First-principles data

Calculations on non-crystalline HfO₂-La₂O₃-Ta₂O₅ (molar ratio 74.2:18.9:6.9) with r2SCAN with HSE06's shift (remark: a learned potential made the glass) yield a calculated Tauc bandgap Eg of 5.20 eV and an index of refraction (n) for 633 nm light of 2.080.
Calculations on non-crystalline TiO₂-HfO₂-Ta₂O₅ (molar ratio 82.9:13.5:3.6) with r2SCAN+rVV10 (remark: a learned potential made the glass) yield a mass per unit volume of 5.098 g/cm3, a Young's modulus E of 136 GPa, a mean cationic coordination number ⟨CN⟩ of 5.83, an avg. bond length of 1.973 Å and an energy of formation ΔEf of -3.33 eV/atom.